1. pristine cobalt (0001) substrate, surface Co atom (bonded to H and 9 Co; level with the adsorbate-free surface's top heavy atom; one of 2 alike) beside reacted H2 (split into 2 × H (on Co)), adsorbed at a surface density of 1.19 × 10¹⁴ per cm²: r2SCAN on r2SCAN+rVV10 geometries (remark: other products may be lower) Bader charge of Co (ground state) 0.04 e, Bader charge of Co (with the core hole, counting its charge) -0.08 e, local spin moment of Co (ground state) 1.72 μB, local spin moment of Co (with the core hole) 0.44 μB
2. adsorbate-free (111) surface of CoSi$_{2}$ with Si/Co/Si as its top three atomic layers, surface Co atom (bonded to 7 Si, and to Si of the adsorbate; 0.4 Å below the adsorbate-free surface's top heavy atom) beside reacted SiH3(NiPr2) (split into C6H16NSi (on Co and Si) and H (on Co and Si)), adsorbed at a surface density of 0.91 × 10¹⁴ per cm²: r2SCAN on r2SCAN+rVV10 geometries (remark: other products may be lower) Bader charge of Co (ground state) -1.08 e, Bader charge of Co (with the core hole, counting its charge) -0.79 e